Crystal	Case	Functional	Remark	Nuclear quadrupole coupling constant C_Q of ¹⁷O [MHz]
low-density non-crystalline InGaZnO4 (mass density 5.24 g/cm³)	O atom (bonded to 1 In, 1 Ga and 2 Zn at 1.80 to 2.34 Å), non-defective cell, melt-quench realization 5	LAK on r2SCAN geometries	such values missed their lab check; a learned potential made the glass; the sign means little, as η is near 1	-3.10